With DFT-LDA, we obtain for cubic Zr₂MoAu [Fm3̄m, No. 225] (biaxial ε∥ = +2%, (001) plane) a calculated band gap of 0.00 eV.